Crystal  Space group  System  Theory  Remark  Result  expt.
In₂SeS  No. 8  ultrathin sheet, 2 monolayers  PET-MAD-S 1.6+D3(BJ) (machine-learned potential)  -  cleavage energy 0.48 J/m²  -
Zn4Si3GeN8  P1  C substituting for N (site 6 of 8), 1 in 16  PBEsol+D3(BJ)  doubtful: it includes the strain energy of another functional's geometry  substitution energy 4.52 eV  -
Cs2PdHgI6  I4/mmm  neutral Hg-on-Pd antisite, 40-atom cell, from the pure elements  MACE-MPA-0 (machine-learned potential)  -  energy of formation 0.05 eV  -
titanium monoarsenide  No. 194  (11-20) facet, 7.3 Å thick  PET-OMat-S (machine-learned potential)  -  γ_surf 1.26 J/m²  -
ZrCoH3  Cmcm  -  PBE  -  mean density of states in a window of roughly ±0.2 eV centred on EF 0.492 states/eV per atom  -
wurtzite InSb  P63mc  (10-10) surface, 8.0 Å film  r²SCAN  doubtful: it includes the strain energy of another functional's geometry  γ_surf 0.38 J/m²  -
GaSc₂N₃  No. 139  (001) facet, 6.6 Å thick  LDA  -  ionisation energy 3.82 eV  -
Zn₄Li₄AsP₃  No. 215  -  RPBE  -  harmonic average of the effective mass of holes over crystal directions 0.195 m_e; energy of mixing ΔE_mix (reference states: LiZnP and LiZnAs, both in space group F-43m) 3.993 meV/atom  -
molybdenum  -  substitutional Ta dopant (TaMo), Ta doping level: 6.25%  PBE  doubtful: differences from other cells or methods may come from unequal k-meshes, smearings or other settings  mean density of states in a window of roughly ±0.4 eV centred on EF 0.578 states/eV per atom  -
Mo₂Zr  No. 141  neutral Zr-site vacancy (VZr), 24-atom simulation cell, -0.8% equibiaxial strain parallel to (001)  PBEsol  -  average outward relaxation of the first-neighbor shell around the defect -0.015 Å; maximum host-atom displacement Δr_max 0.029 Å  -
Cs2FeCdC6N6  Fm-3m  neutral Cs vacancy, 32-atom cell, from the pure elements  PBE  -  energy of formation 3.87 eV  -
SiSn  No. 156  -  r2SCAN+D3(BJ)  -  mean density of states in a window of roughly ±0.4 eV centred on EF 0.093 states/eV per atom  -
zinc-blende aluminium phosphide  -  (110) facet, 11.7 Å thick  HSE06@PBE  -  conduction band minimum below the vacuum level 4.18 eV  -
CuFeSe2  P3m1  (11-20) surface, 3.9 Å film  PBE  -  spin polarization near EF 19.22 %; highest spin moment of any atom 2.691 μ_B  -
zinc-blende aluminium nitride  -  Se substitutional on N (SeN), sublattice concentration 1/27  PBEsol  -  calculated largest energy gap near the Fermi level 2.794 eV; calculated energy gap between occupied and unoccupied states 0.000 eV  undoped AlN (zinc blende, F-43m): band gap = 5.34 eV (indirect)
tetragonal bismuthyl chloride  No. 129  ultrathin sheet, 2 monolayers  LDA (VWN)  -  calculated direct gap Eg,dir 3.037 eV  bulk BiOCl (P4/nmm): smallest direct gap = 3.5 eV (298 K, optical absorption)
Pt₆SiGe₂  No. 174  -  PBEsol  doubtful: the cell and its end members may not have kept one structure  energy of mixing ΔE_mix (reference states: Pt₂Si and Pt₂Ge, both in space group P-62m) 4.489 meV/atom  -
YB6  Pm-3m  Hf substituting for Y, 1 in 8  r²SCAN  -  unit-cell parameter a 4.082 Å; average bond length at the dopant site (24 nearest neighbors) 2.991 Å; volume change per atom -0.595 %  -
HfTiSi4  Amm2  (010) surface, 7.2 Å film  PBEsol  -  average nearest-neighbor distance 2.486 Å; distance between the top and bottom atomic planes of the slab 5.945 Å; shortest interatomic distance d_min 2.375 Å  -
thorium diantimonide  No. 129  (100) facet, 8.7 Å thick  PBEsol  -  work function 4.84 eV  -
PtIr  -  (010)-oriented slab, around 8 angstroms thick, outermost iridium swapped out for cobalt  PBEsol  -  mean density of states in a window of roughly ±0.2 eV centred on EF 1.495 states/eV per atom; spin polarization near EF -16.83 %; highest spin moment of any atom 2.010 μ_B  -
NiCoFe  No. 12  (100) facet, 17.8 Å thick  LDA  -  work function 5.40 eV  -
stannic oxide  No. 154  neutral O-site vacancy (VO), Sn-rich environment, 27 atoms per supercell  PBEsol  -  energy of formation 0.08 eV  -
SnGeTe₂  No. 123  (110) facet, 15.3 Å thick  PBEsol  -  γ_surf 0.24 J/m²  -